Calculated properties

CdN₃O₆Rb in R3 was studied in DFT-r2SCAN, where its G equals 14.8 GPa, its Young's modulus equals 39.0 GPa, its Poisson coefficient equals 0.32, its ρ equals 3.62 g/cm3, its bulk modulus −V(∂P/∂V) equals 35.8 GPa and its AU equals 0.67.